| Crystal | Case | Theory | Remark | Binding energy with respect to free atomic hydrogen for a Fermi level at the 4H-SiC conduction-band edge (positive means favourable) [eV] |
|---|---|---|---|---|
| substitutional C on the Si site with added H near the SiO2/4H-SiC{0001} interface | 6.4 Å deep in 4H-SiC, interface 2, C-face (000-1) 4H-SiC/SiO2 | r2SCAN meta-GGA | one site in one model; not checked against measurements | 2.06 |